Calculated properties

1. In4Au4AgNi7 (No. 215): PBEsol (remark: doubtful: the cell and its end members may not have kept one structure) enthalpy of mixing ΔH_mix from the Fm-3m end members Ni2AuIn and Ag2AuIn 21.08 meV/atom
2. Ni3Ag5Au4In4 (P-43m): r²SCAN (remark: doubtful: the cell and its end members may not have kept one structure) enthalpy of mixing ΔH_mix from the Fm-3m end members Ni2AuIn and Ag2AuIn 53.16 meV/atom